Computed values

Within DFT (r2SCAN), YPd₄Au₃ (221) (space group Pmma) is found to have an E_vac − EF of 4.36 eV.
The (310) surface of Ti5Te4 (space group I4/m) was studied in DFT (r2SCAN), where its E_vac − EF equals 4.01 eV.
ZrGe (211) (space group Pnma) was studied in DFT (r2SCAN), where its E_vac − EF equals 3.78 eV.
Within DFT (r2SCAN), the (010) surface of Zr2S (space group Pnnm) is found to have an E_vac − EF of 3.53 eV.
Within DFT (r2SCAN), the (0001) surface of Ca3Ni7B2 (space group R-3m) (no spin) is found to have an E_vac − EF of 2.60 eV.
Experiment gives TaB (Cmcm) a work function of 2.9 eV. CrB-type TaB (001) was studied in DFT (PBEsol), where its E_vac − EF equals 3.71 eV.
Within DFT (r2SCAN), MgHf₂N₃ (010) (space group Pnma) is found to have an E_vac − EF of 2.16 eV.
Co₃Ni₂ (01-12) (space group R-3m) was studied in DFT (r2SCAN), where its E_vac − EF equals 4.80 eV.
Within DFT (r2SCAN), YMgCo₂Ni₂ (100) (space group Imm2) is found to have an E_vac − EF of 3.66 eV.
The (10-10) surface of Ti10Sn3Sb3 (space group P-62m) was studied in DFT (PBEsol), where its E_vac − EF equals 4.40 eV.
BaAu₂Cd₅ (112) (space group Immm) was studied in DFT (r2SCAN), where its E_vac − EF equals 3.54 eV.
Within DFT (r2SCAN), LiPdH₃ (100) (space group Pm-3m) is found to have an E_vac − EF of 3.59 eV.